α-cristobalite SiO2(101) with 4.9 single silanols per nm², N atom (in C8H23HfN4; bonded to N, 2 C and Hf) of the adsorbed product of the step O-Hf(NEtMe)3* + Me2NNH2 → O-Hf(NEtMe)2(NHNMe2)* + HNEtMe (earlier: Hf(NEtMe)4 binds at O-H and loses NEtMe as HNEtMe), coverage 0.61 per nm²
functional: HSE06 ΔSCF on r2SCAN+rVV10 geometries
remark: not checked against measurements; the product may have lower forms
core-level N 1s binding-energy shift (relative to N bonded to N and 2 C in gaseous Me2NNH2): 0.26 eV

β-Si₃N₄ (0001) with surface densities of 6.0 nm⁻² for NH₂ and 6.0 nm⁻² for NH, N atom (in C3H9AlNO; bonded to 2 H and Al) of the adsorbed product of the step N-AlMe(OiPr)* + NH3 → N-Al(NH2)(OiPr)* + CH4 (earlier: AlMe2(OiPr) monomer binds at N-H and loses Me as CH4), coverage 0.67 per nm²
functional: HSE06 ΔSCF on r2SCAN+rVV10 geometries
remark: not checked against measurements; the product may have lower forms
N 1s chemical shift referenced to the nitrogen atom bonded to 3 H in the free NH₃ molecule: -4.04 eV